Crystal & Space group & Case & Functional & Remark & Result \\
\hline
PbSnSSe & P2/m, monoclinic & - & optB88-vdW & - & calculated VBM–CBM gap 0.00 eV \\
D019 MoIr3 & - & +1.2% biaxial strain in the (11-20) plane & PBEsol & without LO-TO splitting & top zone-centre optical mode 212 1/cm \\
CaMg2Sb2O8 & P-3 & - & PBEsol & - & electron effective mass m* 0.45 m_e \\
InGa3P3Sb & P3m1, trigonal & -0.8% biaxial strain in the (11-20) plane & r2SCAN & - & lattice parameter a 4.028 Å; c lattice constant 13.26 Å; crystallographic density Dx 4.768 g cm⁻³; ⟨dNN⟩ 2.416 Å; shortest Ga–neighbor distance in the first coordination shell 2.334 Å; maximum distance from Ga to its first-shell neighbors 2.639 Å \\